Simulation summary

Q: What does r²SCAN-L give for Si substituting for Al in Hf2ZrAl in P4/mmm (1 in 8)?
A: The electronic DOS in a window of about ±0.4 eV centered on the Fermi energy is 0.857 states/eV per atom.

Q: What does PBEsol give for Hf2Ti2N3 in C2/m?
A: The lowest Γ-point phonon frequency excluding acoustic modes (imaginary reported as negative) is 125.7 cm-1.